Simulation summary

PBEsol+DMFT predicts that Rh2Pt5 (C2/m) has a largest paramagnetic-state d-shell local moment at long times of 0.262 Bohr magnetons, a largest instantaneous d-shell magnetic moment of 1.311 Bohr magnetons and a m*/m_band of 1.121.
TASK gives Ca2CdZnO2S2 (P3m1) a calculated band gap of 3.6 eV.
PET-OMat-S (machine-learned potential) predicts that VRu2MoN4 (P3m1) has a formation energy of -0.1 eV atom⁻¹.
TPSS predicts that Cd2 Mn2 S1 Se3 (#1) has a calculated band gap of 1.4 eV.
DFT (r2SCAN) predicts that As1 Hg1 Sb1 Si1 (#24) has a calculated band gap of 0.0 eV.
DFT-PBEsol gives In4 S4 Si1 (#9) a formation energy of -0.4 eV atom⁻¹.
N12-SX gives F6 In1 Ir1 (#148) a m_e* of 1.19 m_0.
N12 gives A7 P (uniaxially strained by +0.5% along [11̄00]) a DOS within ~0.2 eV of E_F of 0.149 states/eV per atom.
MS2 predicts that CuAl3P2S2 (P-4m2) (on the lattice of CuAl3P2Se2) has a calculated band gap of 1.4 eV.
hybrid DFT (HSE06) predicts that Cr2TiW2N5 (P3m1) (+2% biaxial strain in the (0001) plane, other dimensions held) (remark: doubtful) has a maximum local spin moment of 2.278 Bohr magnetons.
rVV10 gives C1 Se2 (#136) (external pressure of 3 GPa) a m_e* of 0.58 m_0.
WC predicts that LaInSeTe (R3m) has an orientationally averaged effective hole mass (harmonic average) of 0.273 m_0.